First-principles data

Formula & System & Functional & Remark & Result \\
\hline
($\bar{1}$11) facet of monoclinic HfO$_2$ bearing 2.3 terminal and 2.3 bridging hydroxyl (OH) groups per square nanometer & reaction O-H* + MoF6 → O-MoF5* + HF (with that O pulled off the surface), 1.31 nm² supercell & rev-vdW-DF2//r2SCAN+rVV10 & not checked against measurements & reaction energy to the fully separated products, referenced to the separated reactants -2.23 eV \\
clean ruthenium (0001) surface & reaction CH3O3S* + H2O → MeSO3H + OH* at a full inhibitor layer of methanesulfonic acid (bound by MeSO3H → CH3SO3* + ½ H2; 5.7 per nm²), 1.57 nm² supercell & rev-vdW-DF2//r2SCAN+rVV10 & r2SCAN+rVV10 missed its lab check on layers' densities and losses; the reference surface relaxed to a lower form & final-state energy with products adsorbed, relative to reactants at infinite separation 0.26 eV; reaction energy to the fully separated products, referenced to the separated reactants 1.32 eV; E$_{des}$ of the gaseous product 1.05 eV \\
clean tungsten (110) surface & reaction TaCl5 → TaCl4* + Cl* at a full inhibitor layer of butanethiol (bound by BuSH → C4H9S* + ½ H2; 6.1 per nm²), less one molecule per cell,, 1.48 nm² supercell & r2SCAN+rVV10 & not checked against measurements; the inhibitors move aside, over an unknown barrier; the reference layer relaxed to a lower form & final-state energy with products adsorbed, relative to reactants at infinite separation -1.21 eV \\
clean (100)-oriented TiN surface & reaction [C2H5S]* + MoCl5 → Cl* + [C2H5S]MoCl4* at a full inhibitor layer of diethyl disulfide (bound by Et2S2 → 2 C2H5S*; 2.8 per nm²), less one molecule per cell,, 1.78 nm² supercell & r2SCAN+rVV10 & not checked against measurements & reaction energy to the fully separated products, referenced to the separated reactants -0.69 eV \\
Cu(100), with half a layer of Cl in fourfold hollows (c(2×2)) & reaction MoO2Cl2 → MoOCl2* + O*, 1.01 nm² cell & RPBE//r2SCAN+rVV10 & not checked against measurements & final-state energy with products adsorbed, relative to reactants at infinite separation 2.87 eV \\
Si(110), with one H on each top Si atom & reaction Ge2H6 → GeH2(GeH3)* + H* (opening one of the surface's Si-Si bonds), 1.25 nm² cell & ωB97M-V//r2SCAN+rVV10 & not checked against measurements; other bonds change too & final-state energy with products adsorbed, relative to reactants at infinite separation 0.49 eV \\
β-Si$_3$N$_4$(0001) terminated with 6.0 Cl/nm² and 6.0 NH/nm² & reaction Ru(dmbd)(CO)3 → Ru(dmbd)(CO)2* + CO (Ru(dmbd)(CO)3 = tricarbonyl(2,3-dimethylbutadiene)ruthenium), 1.50 nm² supercell & r2SCAN+rVV10 & not checked against measurements & final-state energy with products adsorbed, relative to reactants at infinite separation 1.06 eV; reaction energy to the fully separated products, referenced to the separated reactants 1.20 eV; E$_{des}$ of the gaseous product 0.14 eV \\
amorphous SiO2 with 4.1 OH per nm² & reaction [C2H3O2]* + Mo(MeCp)(CO)2(NO) → [C2H3O2]Mo(MeCp)(CO)(NO)* + CO (Mo(MeCp)(CO)2(NO) = dicarbonyl(methylcyclopentadienyl)(nitrosyl)molybdenum) at a full inhibitor layer of acetic acid (bound by AcOH + OH* → C2H3O2* + H2O; 3.4 per nm²), 1.45 nm² cell & HSE06-D3(BJ)//r2SCAN+rVV10 & not checked against measurements; one patch of a glass that a learned potential made; the slab has a lower form & final-state energy with products adsorbed, relative to reactants at infinite separation 0.61 eV; reaction energy to the fully separated products, referenced to the separated reactants 0.83 eV \\